First-principles data

## α-cristobalite SiO2(101) surface with 4.9 single silanol groups per nm², band of the O-H stretch of weakly hydrogen-bonded OH bonded to Si (one mode per cell) at the reacting site before the step O-Ru(C5H5)(CO)2* + H2O → O-Ru(OH)(CO)2* + CpH (earlier: RuCpEt(CO)2 binds at O-H and loses Et as C2H6), A_cell = 1.6 nm²
GGA-PBEsol results
remark: not checked against measurements
I_IR per cell (E ⊥ surface): 77 km/mol

## amorphous Si3N4 with 4.3 NH2 and 4.3 NH per nm², band of the rock of NH2 bonded to Si (mixed with the Si-N stretch of NH2 bonded to Si; the lower in wavenumber of 2 such; 3 modes per cell) at the reacting site before the step N-H* + SiMe3(NMe2) → N-SiMe3* + HNMe2, 1.2 nm² cell
GGA-PBEsol results
remark: not checked against measurements; one small patch, and a learned potential made the glass; rough, from few k-points
integrated IR absorption intensity per cell, summed over both in-plane polarisations: 600 km/mol

## otherwise H-covered Si(001)-2×1, band of the rock of SiH3 bonded to Ge (2 modes per cell) at the reacting site after the step SiH3Cl(g) → SiH3* + Cl* (at the two atoms of one dimer (bare Ge and bare Ge)), 2.4 nm² cell
GGA-PBEsol results
remark: not checked against measurements; the product may have lower forms
I_IR per cell (E ⊥ surface): 0.8 km/mol

## H/Ge(100)-(2×1) at 1 ML coverage (one H on each dimerized Ge), band of the rock of CH3 bonded to Si (the 3rd highest in wavenumber of 3 such; one mode per cell) at the reacting site after the step Ge-H* + SiMe3(NMe2) → Ge-SiMe3* + HNMe2, A_cell = 1.3 nm²
r2SCAN+rVV10 results
remark: not checked against measurements; the product may have lower forms
I_IR per cell (E ⊥ surface): 0.0 km/mol

## bare Mo(110) surface, band of the Si-H stretch of SiH bonded to four Mo (one mode per cell) at the reacting site after the step SiH3* → SiH2* + H* (earlier: SiH4 dissociates at its bond to H), A_cell = 1.1 nm²
rev-vdW-DF2 results
remark: not checked against measurements; the product may have lower forms
I_IR per cell (E ⊥ surface): 34 km/mol

## hydroxylated m-HfO2(-111) with 2.3 terminal and 2.3 bridging OH groups per nm², band of the bend of OH bonded to two Hf (the higher in wavenumber of 2 such; one mode per cell) at the reacting site before the step O-MoF5* + H2O → O-MoF4(OH)* + HF (earlier: MoF6 binds at O-H and loses F as HF), A_cell = 1.3 nm²
GGA-PBEsol results
remark: not checked against measurements; other bonds also changed, which the equation doesn't show; rough, from few k-points
integrated IR absorption intensity per cell, summed over both in-plane polarisations: 250 km/mol

## Ru(0001) with a (2×2) O adlayer at quarter-monolayer coverage in hcp hollows, band of the antisymmetric deformation of CH3 bonded to Al (2 modes per cell) at the reacting site after the step AlMe3 → AlMe2* + Me*, A_cell = 1.0 nm²
rev-vdW-DF2 results
remark: not checked against measurements; the product may have lower forms
I_IR per cell (E ⊥ surface): 0.2 km/mol

## amorphous InGaZnO4 surface model (OH coverage = 6.9 nm⁻²), band of the bend of OH bonded to Ga (mixed with the bend of OH bonded to Ga and In; bend of OH bonded to two Zn; one mode per cell) at the reacting site after the step O-AlCl2* + H2O → O-AlCl(OH)* + HCl (earlier: AlCl3 monomer binds at O-H and loses Cl as HCl), A_cell = 1.2 nm²
GGA-PBEsol results
remark: not checked against measurements; one small patch, and a learned potential made the glass; the product may have lower forms; rough, from few k-points
integrated IR absorption intensity per cell, summed over both in-plane polarisations: 110 km/mol

## hydroxylated α-Al2O3(0001), with 15.3 bridging OH per nm², band of the antisymmetric Si-C stretch of CH3 bonded to Si (mixed with the Al-O stretch of OH bonded to two Al; 2 modes per cell) at the reacting site before the step O-SiMe3* + Al2Me6 → O-Al2Me5* + SiMe4 (earlier: SiMe3(NMe2) binds at O-H and loses NMe2 as HNMe2), 1.4 nm² cell
GGA-PBEsol results
remark: not checked against measurements; rough, from few k-points
integrated IR absorption intensity per cell, summed over both in-plane polarisations: 33 km/mol